First-principles data

According to DFT (r2SCAN), GaCr$_{3}$O (Pm$\bar{3}$m, no. 221) has a lowest zone-center optical phonon frequency (negative if imaginary) of -102.6 cm⁻¹. According to MACE-MPA-0 (machine-learned potential), PdV$_{6}$Si (Pm$\bar{3}$, no. 200) has a lowest zone-center optical phonon frequency (negative if imaginary) of 112.1 cm⁻¹. According to PET-OMat-S (machine-learned potential), CoNi7Si4 (P-3m1) has a lowest zone-center optical phonon frequency (negative if imaginary) of 78.92 cm⁻¹. At the DFT (PBEsol) level, CrTaC$_{2}$ (R$\bar{3}$m, no. 166) shows a lowest zone-center optical phonon frequency (negative if imaginary) of 153.9 cm⁻¹.